Calculated properties

Ni2SnSb (space group P-6m2) / LAK / density of states within about 0.2 eV of the Fermi energy: 0.503 states/eV per atom / average band velocity magnitude at EF: 6.476 10⁵ m/s
CaAg4Sb2 (space group R-3m, no. 166) / mBEEF / density of states within about 0.2 eV of the Fermi energy: 0.111 states/eV per atom
Nb2AuC (space group R-3m, no. 166) / r2SCAN+SOC / density of states within about 0.2 eV of the Fermi energy: 0.510 states/eV per atom / average band velocity magnitude at EF: 4.827 10⁵ m/s
Zr3CN2 (space group P-3m1, no. 164), on the lattice of Ti3CN2 / DFT-LDA / density of states within about 0.2 eV of the Fermi energy: 0.249 states/eV per atom
La2RuCuC (space group P4/mmm, no. 123) / r2SCAN+rVV10 / density of states within about 0.2 eV of the Fermi energy: 0.501 states/eV per atom
ordered Ge0.5Si3.5C (space group R3m, no. 160) / GFN1-xTB (tight binding) / density of states within about 0.2 eV of the Fermi energy: 0.065 states/eV per atom
IrRh2Al3 (space group P4/mmm) / AM05+SOC / density of states within about 0.2 eV of the Fermi energy: 0.273 states/eV per atom
PtAu5 (space group Cmmm, no. 65), -3.6% biaxial strain in the (100) plane, other dimensions held / rMS-RPBEl / density of states within about 0.2 eV of the Fermi energy: 0.295 states/eV per atom / strain-induced change in total energy: 59.93 meV atom⁻¹ / average in-plane stress (tensile positive): -17.91 GPa
RhPdZnAl (space group P4mm, no. 99), at 12 GPa / HISS / density of states within about 0.2 eV of the Fermi energy: 0.184 states/eV per atom / average band velocity magnitude at EF: 8.842 10⁵ m/s
A15 V3Si (space group Pm-3n, no. 223), -0.8% uniaxial strain along [111] / rMS-RPBEl / density of states within about 0.2 eV of the Fermi energy: 1.444 states/eV per atom / strain-induced change in total energy: -0.316 meV atom⁻¹ / uniaxial tensile stress (negative in compression): -0.568 GPa
TiNi3In2 (space group P4/mmm, no. 123) / r2SCAN meta-GGA / density of states within about 0.2 eV of the Fermi energy: 0.353 states/eV per atom / polarization-averaged intraband plasma energy: 4.193 eV / in-plane Drude plasma frequency: 4.930 eV / Drude plasma frequency for light polarized along c: 2.034 eV / ρ × λ (directional average): 15.63 10⁻¹⁶ Ω m² / in-plane ρ0 × λ (⊥ c): 11.45 10⁻¹⁶ Ω m²
Au3Ag2In (space group P-6m2, no. 187) / MS-PBEl / density of states within about 0.2 eV of the Fermi energy: 0.269 states/eV per atom
V3Mo3Sn2 (space group R32), on the lattice of V3Mo3Ge2 / DFT-LDA / density of states within about 0.2 eV of the Fermi energy: 0.399 states/eV per atom
Hf3Pd2Zn (space group P4mm) / DFT-LDA / density of states within about 0.2 eV of the Fermi energy: 0.811 states/eV per atom
Y2Ge (space group R-3m, no. 166) / DFT (PBEsol) / density of states within about 0.2 eV of the Fermi energy: 1.116 states/eV per atom / average band velocity magnitude at EF: 2.377 10⁵ m/s
YLaPdCu (space group F-43m, no. 216), on the lattice of YScPdCu / MS1 / density of states within about 0.2 eV of the Fermi energy: 0.659 states/eV per atom / average band velocity magnitude at EF: 4.671 10⁵ m/s